Computed values

r²SCAN+U gives BaMnF6 (R-3m) an electrons per atom (filled shells, Ba 5p) of 6.0, a band centre from the valence band top (filled shells, Ba 5p) of -8.62 eV, an electrons per atom (filled shells, Mn 3d) of 4.6, a band centre from the valence band top (filled shells, Mn 3d) of -3.38 eV, an electrons per atom (filled shells, F 2p) of 5.6 and a band centre from the valence band top (filled shells, F 2p) of -1.90 eV. r²SCAN predicts that TlIF6 (R-3m) has an electrons per atom (filled shells, Tl 6s) of 2.0, a band centre from the valence band top (filled shells, Tl 6s) of -2.18 eV, an electrons per atom (filled shells, Tl 6p) of 0.3, a band centre from the valence band top (filled shells, Tl 6p) of -3.90 eV, an electrons per atom (filled shells, I 5p) of 1.7 and a band centre from the valence band top (filled shells, I 5p) of -7.08 eV. r²SCAN+rVV10 predicts that SrAu2S2 (I41/amd) has an electrons per atom (filled shells, Au 5d) of 9.6, a band centre from the valence band top (filled shells, Au 5d) of -3.19 eV, an electrons per atom (filled shells, S 3p) of 5.0 and a band centre from the valence band top (filled shells, S 3p) of -3.10 eV. r²SCAN+rVV10 predicts that K2Pb2Te2S (C2/m) has an electrons per atom (filled shells, K 3p) of 6.0, a band centre from the valence band top (filled shells, K 3p) of -14.34 eV, an electrons per atom (filled shells, Pb 6s) of 1.9, a band centre from the valence band top (filled shells, Pb 6s) of -7.82 eV, an electrons per atom (filled shells, Pb 6p) of 1.8 and an electrons per atom (filled shells, Te 5s) of 1.8.